EAM (force field) gives TaTiPtAl₃ (P3̄m1) (P3̄m1 atomic arrangement with 62% mixed pairs) (remark: doubtful: it relaxed to a cell whose proportions differ from the given one's by over 8%) a volume per atom of 16.7 Å³/atom.
vdW-DF3-opt2 predicts that Ag₆ZnGa (P4/mmm) has a volume per atom of 16.7 Å³/atom.